Simulation summary

CuGaPt [C2/m, monoclinic] by DFT (r2SCAN) (remark: metallic, and in good metals electrons carry most of the heat) => bulk-to-shear modulus ratio 4.24, longitudinal speed of sound 4.06 km/s, shear-wave speed cs 1.72 km/s, vm 1.94 km/s, T_Debye 240 K, minimum lattice thermal conductivity 0.72 W m-1 K-1
La2RuPt3Al4 [P-4m2] by DFT (r2SCAN) (remark: metallic, and in good metals electrons carry most of the heat) => bulk-to-shear modulus ratio 3.18, longitudinal speed of sound 4.41 km/s, shear-wave speed cs 2.07 km/s, vm 2.33 km/s, T_Debye 259 K, minimum lattice thermal conductivity 0.66 W m-1 K-1